Simulation summary

A surface Ti atom (bonded to 5 O, and to S of the adsorbate; 0.7 Å below the adsorbate-free surface's top heavy atom) beside intact adsorbed H2S on clean anatase TiO₂(101) surface (θ = 0.86 nm⁻²) was studied in r2SCAN ΔSCF on r2SCAN+rVV10 geometries (remark: its lab check passed, but had no case like this; less sure for a transition metal in a compound), where its Ti 2p3/2 CLS relative to the substrate component equals -0.07 eV, its initial-state part of BE(Ti 2p3/2) − BE(substrate Ti 2p3/2) equals -0.23 eV and its final-state contribution to the Ti 2p3/2 core-level shift relative to the substrate peak equals 0.16 eV.
A Ti atom (in C9H21O3Ti; bonded to 3 O, and to 2 O of the surface) of reacted Ti(OiPr)4 (split into C9H21O3Ti (on O and Zr) and C3H7O (on Zr)) on clean (1̄11)-oriented monoclinic ZrO₂ surface (θ = 0.56 nm⁻²) was studied in PBEsol ΔSCF on r2SCAN+rVV10 geometries (remark: not checked against measurements; other products may be lower; less sure, as electrons probably drifted into a level that the hole pulls down; less sure for a transition metal in a compound), where its core-level Ti 2p3/2 binding-energy shift (relative to Ti bonded to 4 O in gaseous Ti(OiPr)4) equals 0.31 eV.
A surface Ti atom (bonded to 8 Si, and to O of the adsorbate; 0.2 Å above the adsorbate-free surface's top heavy atom) beside intact adsorbed MoOCl4 on bare C54-TiSi2(001) (coverage 0.64 per nm²) was studied in PBEsol ΔSCF on r2SCAN+rVV10 geometries (remark: its lab check passed, but had no case like this; the thin slab distorts; the surface is metastable, as it has a lower form; partly dissociated, with a bond stretched by over 18%; at best metastable, as a reacted form is lower), where its Ti 2p3/2 CLS relative to the substrate component equals 0.77 eV.
A surface Ti atom (bonded to 5 N, and to Se of the adsorbate; 0.1 Å below the adsorbate-free surface's top heavy atom) beside intact adsorbed H2Se on pristine TiN(100) (θ = 0.86 nm⁻²) was studied in RPBE ΔSCF on r2SCAN+rVV10 geometries (remark: its lab check passed, but had no case like this), where its Ti 2p3/2 CLS relative to the substrate component equals 0.03 eV.
Within PBEsol ΔSCF on r2SCAN+rVV10 geometries, a Ti atom (in Cl3Ti; bonded to 3 Cl, and to 3 Au of the surface) of the adsorbed product of the step TiCl4 → TiCl3* + Cl* on adsorbate-free Au(111) (θ = 0.86 nm⁻²) (remark: not checked against measurements; the real surface's full reconstruction is left out; the product may have lower forms; less sure for a transition metal in a compound) is found to have a work-function-corrected Ti 2p3/2 binding energy shift vs. Ti with 4 bonded Cl neighbours in TiCl₄ vapour (Φ of the adsorbate-free surface added) of -3.77 eV.